Formula & Space group & System & Theory & Remark & Result \\
\hline
As1 Ge6 Sn1 & P$\bar{3}$m1 & - & DFT (r2SCAN) & - & E$_{form}$ 0.0 eV/atom \\
Ge2 Hf1 & P4/nmm & - & DFT (r2SCAN) & - & bulk modulus B$_{0}$ 119 GPa \\
orthorhombic LaYO3 & Pnma & ion: O, by: vacancy, directions: 3 & a learned potential (on structures that it relaxed and DFT didn't) & - & E$_{m}$(V_O) for 3D percolation (MLIP) 0.57 eV \\
Ge8 Ru15 Ti9 & F$\bar{4}$3m & - & DFT (r2SCAN) & - & net spin moment 0.1 Bohr magnetons per atom \\
(001)-oriented Cu2 In1 O6 Sc1 Se2 Sr4 surface & P2$_{1}$/m & - & DFT (r2SCAN) & - & VBM depth below vacuum 5.2 eV \\
Ti3NbN4 & Cmmm & (010) surface, sites: 1 & RPA, on RPBE's structures & - & adsorption energy ΔE$_{ads}$ of H at the random-phase approximation (RPA) level -0.13 eV; adsorption energy ΔE$_{ads}$ of S at the random-phase approximation (RPA) level -1.16 eV; RPA adsorption energy of H relative to that of S 1.03 eV \\
Sc2CuAs & Cmcm & - & DFT (r2SCAN) & - & modulus of rigidity 34 GPa; E 90 GPa \\
Ir1 V1 Zr1 & Amm2 & - & DFT (r2SCAN) & - & net spin moment 0.0 Bohr magnetons per atom \\
double perovskite Ca2CoO6Ta & - & (1 1 -3) surface plane, spin-paired calculation & DFT (r2SCAN) & - & surface energy σ 1.6 J/m^2 \\
Tl2GeO3 & P-1 & (1-11) surface & DFT (r2SCAN) & - & surface energy σ 0.3 J/m^2 \\
(0001)-oriented B4 Co11 Sc3 surface & P6/mmm & - & DFT (r2SCAN) & on the Co side of (0001), next to Co & r2SCAN energy of NH$_{3}$ fragments coadsorbed on neighboring sites -1.28 eV \\
Mg3 O8 V2 & P2$_{1}$/c & - & r²SCAN+U & - & E$_{form}$ -2.7 eV/atom \\